r²SCAN gives In on Ga's site next to interstitial Ga in β-Ga2O3 (C2/m) (charge +1, on the Ga site with 6 O at 1.94 to 2.07 Å, atom: In with 6 O at 2.09 to 2.22 Å, part of the defect) a QTAIM atomic charge of In in the ground state of 1.98 e. r²SCAN+rVV10 gives one In atom on free-standing monolayer 1T-HfS2 with one S vacancy in the upper face (where it lands from above) a QB(In) of 0.31 e, a nearest-neighbor In–S distance of 3.02 Å and a nearest-neighbor In–Hf distance of 3.54 Å. r²SCAN gives an arsenic–indium divacancy (v_As–v_In) in CuAu-type InGaAs₂ ((001) layers occupied alternately by In and Ga (in practice a mostly random solid solution), charge q = 0) an average Bader charge of 2 In atoms 4.2 Å from the defect center of 0.68 e, a net Bader charge of one indium atom located 5.0 Å from the centre of the defect of 0.69 e, an average Bader charge of 2 As atoms 5.1 Å from the defect center of -0.70 e, an average Bader charge of 2 Ga atoms 5.2 Å from the defect center of 0.65 e and a net Bader charge of one arsenic atom located 5.2 Å from the centre of the defect of -0.69 e. r²SCAN gives interstitial In in amorphous Ta₂O₅ (defect charge +3, ensemble average over cells) (remark: a learned potential made the glass) a Bader charge of In at the start of migration of 2.03 e, an initial-state total magnetic moment for migration of 0 μ_B, a distance from In to its nearest atom at the start of migration of 2.06 Å and a host strain energy at the start of the migration path of 3.54 eV. r²SCAN predicts that Al on In's site next to N on O's site in bixbyite In2O3 (Ia-3) (charge +1, on the In site with 6 O at 2.13 to 2.23 Å) has an average Bader charge of 2 In atoms 3.7 Å from the defect center of 1.93 e, an average Bader charge of 2 O atoms 3.8 Å from the defect center of -1.28 e, a net Bader charge of one indium atom located 3.8 Å from the centre of the defect of 1.89 e, a net Bader charge of one oxygen atom located 3.9 Å from the centre of the defect of -1.28 e, a net Bader charge of one oxygen atom located 4.4 Å from the centre of the defect of -1.27 e and a net Bader charge of one oxygen atom located 4.6 Å from the centre of the defect of -1.28 e. r²SCAN (VASP) predicts that In on Ge's site at the I3 (T2) stacking fault on (0001) in Ge (P63/mmc) (charge -1) has a Q_Bader(In), site nearest the fault plane of 0.4 e, a minimum In–Ge separation for the site nearest the fault plane of 2.556 Å, an off-center displacement of In at the site closest to the fault plane of 0.02 Å, a Bader charge on In in the bulk-like region far from the fault of 0.4 e, a distance from In to its nearest Ge neighbor in the bulk-like region far from the fault of 2.560 Å and an In off-site displacement (far from the fault plane) of 0.01 Å. r²SCAN gives a missing phosphorus atom (v_P) in zinc-blende indium phosphide (F4̄3m) (q = +3) an average Bader charge of 4 In atoms 3.1 Å from the defect center of 0.76 e and an average Bader charge of 12 P atoms 4.2 Å from the defect center of -0.80 e. r²SCAN on r²SCAN+rVV10 geometries gives an In atom (in C6H15InN; bonded to 2 C and N, and to O of the surface) of reacted (3-dimethylaminopropyl)dimethylindium (split into C6H15InN (on O) and CH3 (on In)) on clean amorphous InGaZnO₄ surface (surface coverage 0.86 nm⁻²) (remark: one small patch, and a learned potential made the glass; other products may be lower) a Q_Bader of In (ground state) of 1.35 e, a Bader charge of In with the core hole (hole charge included) of 1.72 e and a change in adsorbate Bader electron population from the ground state to the core-hole state (overestimates electron transfer) of 0.15. r²SCAN on r²SCAN+rVV10 geometries predicts that an In atom (bonded to 3 Cl, and to O of the surface) of intact adsorbed InCl3 on a-SiO₂ (4.1 OH/nm²) (surface coverage 0.69 nm⁻²) (remark: one small patch, and a learned potential made the glass; the surface is metastable, as it has a lower form) has a Q_Bader of In (ground state) of 1.69 e, a Bader charge of In with the core hole (hole charge included) of 2.08 e and a change in adsorbate Bader electron population from the ground state to the core-hole state (overestimates electron transfer) of 0.11. r²SCAN+rVV10 predicts that In adatom on a free-standing 1T-PtSe₂ monolayer with a nearest-neighbour Se divacancy across the layer, one vacancy in the top and one in the bottom face (at its landing site) has a QB(In) of 0.53 e, a Hirshfeld-partitioned spin magnetization on In of 0.05 μ_B, a total spin magnetic moment of 1 μ_B and a nearest-neighbor In–Pt distance of 2.92 Å. r²SCAN gives In substituting for Cd at the I2 intrinsic stacking fault on (0001) in cadmium sulfide (CdS) (P6₃mc) (q = +1) a Q_Bader(In), site nearest the fault plane of 1.36 e, a d_min(In–X) at the site nearest the fault plane, X = any neighboring atom of 2.492 Å, a Bader charge on In in the bulk-like region far from the fault of 1.37 e and a nearest-neighbor distance of In far from the fault of 2.49 Å. r²SCAN gives In replacing Ir at the peak of the γ-surface path for a 1/6[112̄] displacement on (111) in iridium (Ir) (Fm3̄m) a Q_Bader(In), site nearest the fault plane of 1.01 e, a d_min(In–X) at the site nearest the fault plane, X = any neighboring atom of 2.721 Å, a Bader charge on In in the bulk-like region far from the fault of 1.03 e, a nearest-neighbor distance of In far from the fault of 2.758 Å and a V_rel (far from the fault) of 4.6 Å³. r²SCAN+rVV10 predicts that single In atom on freestanding pristine monolayer 1T-HfSe₂ (at its landing site) has a QB(In) of 0.70 e and a nearest-neighbor In–Se distance of 2.96 Å. r²SCAN predicts that amorphous Ru₅₀Ta₅₀ with one Ru atom replaced by In (mean across local environments, one per site) (remark: a learned potential made the glass) has a QB(In) of -0.06 e, a Bader atomic volume of In of 16.3 Å³, a local moment on the In atom of 0.0 μ_B and a distance from In to its nearest neighbor of 2.66 Å. r²SCAN predicts that interstitial In in amorphous Ta₃₆Si₁₄N₅₀ (inserted into the largest voids, then relaxed, average over sites) (remark: a learned potential made the glass) has a Bader charge of In at rest of 0.81 e, a Bader volume of In at rest of 16.8 Å³, an In magnetic moment at the energy minimum of 0.0 μ_B and a dNN of In at its relaxed site of 2.23 Å. r²SCAN predicts that a single In atom inserted into an organosilicate glass network (SiCOH) with a 2:3 ratio of methyl groups to Si atoms (q = 0, average of the lowest-energy sites of the cells) (remark: the glass is a bond-switching model) has a QB(In) of 0.15 e and a total spin magnetic moment of 1 μ_B. r²SCAN predicts that In replacing Nb at the peak of the γ-surface path for a 1/2[11̄1] displacement on (110) in niobium (Nb) (Im3̄m) has a Q_Bader(In), site nearest the fault plane of -0.71 e, a d_min(In–X) at the site nearest the fault plane, X = any neighboring atom of 2.896 Å, a Bader charge on In in the bulk-like region far from the fault of -0.75 e, a nearest-neighbor distance of In far from the fault of 2.952 Å and a V_rel (far from the fault) of 3.0 Å³. r²SCAN+rVV10 gives one In adatom on free-standing monolayer 1H-MoS₂ with a 21.8° pentagon-heptagon tilt boundary containing Mo-Mo bonds (at its landing site) a QB(In) of 0.66 e, a Hirshfeld-partitioned spin magnetization on In of 0.00 μ_B, a total spin magnetic moment of 1 μ_B, a nearest-neighbor In–S distance of 2.95 Å and a nearest-neighbor In–Mo distance of 3.38 Å. r²SCAN predicts that In replacing Ru at the peak of the γ-surface path for a 1/3[1̄21̄0] displacement on (101̄0) in ruthenium (Ru) (P6₃/mmc) has a Q_Bader(In), site nearest the fault plane of 0.58 e, a d_min(In–X) at the site nearest the fault plane, X = any neighboring atom of 2.6 Å, a Bader charge on In in the bulk-like region far from the fault of 0.58 e, a nearest-neighbor distance of In far from the fault of 2.717 Å and a V_rel (far from the fault) of 5.9 Å³. r²SCAN gives an extra indium atom in sp² amorphous BN (q = +3, average of the lowest-energy sites of the cells) (remark: the glass is a bond-switching model; charge or spin leaves the guest in some cells; an electronic state is unsure) a QB(In) of 1.44 e and a total spin magnetic moment of 0 μ_B. r²SCAN+rVV10 gives single In atom on freestanding pristine monolayer WSe₂ in the 1H phase (at its landing site) a QB(In) of 0.66 e and a nearest-neighbor In–Se distance of 2.97 Å. r²SCAN on r²SCAN+rVV10 geometries predicts that an In atom (in CH3In; bonded to C, and to 3 Co of the surface) of reacted InMe3 (split into CH3In (on Co) and 2 × CH3 (on Co)) on pristine cobalt (0001) substrate (surface coverage 1.19 nm⁻²) (remark: other products may be lower) has a Q_Bader of In (ground state) of 0.64 e, a Bader charge of In with the core hole (hole charge included) of 0.53 e and a change in adsorbate Bader electron population from the ground state to the core-hole state (overestimates electron transfer) of 1.10. r²SCAN on r²SCAN+rVV10 geometries gives an In atom (bonded to 3 N of the surface) of reacted InMe3 (split into In (on N) and 3 × CH3 (on Si)) on bare β-Si3N4(0001) (coverage 0.67 per nm²) (remark: the surface is metastable, as it has a lower form; other products may be lower) a Q_Bader of In (ground state) of 1.56 e, a Bader charge of In with the core hole (hole charge included) of 1.89 e and a change in adsorbate Bader electron population from the ground state to the core-hole state (overestimates electron transfer) of 0.57. r²SCAN on r²SCAN+rVV10 geometries predicts that an In atom (in C2H6In; bonded to 2 C, and to Si of the surface) of the adsorbed product of the step Si-H* + InMe3 → Si-InMe2* + CH4 on H–Si(100)(2×1) with one Si–H bond per dimer atom (surface coverage 0.85 nm⁻²) (remark: the product may have lower forms) has a Q_Bader of In (ground state) of 0.96 e, a Bader charge of In with the core hole (hole charge included) of 1.13 e and a change in adsorbate Bader electron population from the ground state to the core-hole state (overestimates electron transfer) of 0.54.